Computed values

GGA-PBEsol predicts that antipolar orthorhombic Pbca HfO₂ with cation fractions of 6.25% aluminum and 6.25% niobium (in-plane cell vectors of the polar phase's (001) plane scaled by +2% biaxial strain, own orientation of lowest energy, one special quasi-random Hf₂₈Al₂Nb₂O₆₄ cell) (remark: not checked against measurements) has a ΔE relative to the m-phase film of 94.6 meV per formula unit.
r²SCAN predicts that antipolar orthorhombic (Pbca) ZrO2 with Sc on 12.5% of the cation sites and compensating vacancies on 3.12% of the O sites (clamped to the polar phase's (111) plane at +2% biaxial strain, in its own lowest orientation, one quasi-random Zr28Sc4O62 cell) (remark: not checked against measurements) has a ΔE relative to the m-phase film of -5.3 meV per formula unit.
LDA predicts that polar orthorhombic Hf₀.₅Zr₀.₅O₂ (space group 29) with cation-site La at 12.5% and compensating O vacancies on 3.12% of the O sublattice (in-plane cell vectors of the polar phase's (001) plane scaled by -2% biaxial strain, own orientation of lowest energy, one special quasi-random Hf₁₄Zr₁₄La₄O₆₂ cell) (remark: not checked against measurements) has a ΔE relative to the m-phase film of -40.6 meV per formula unit.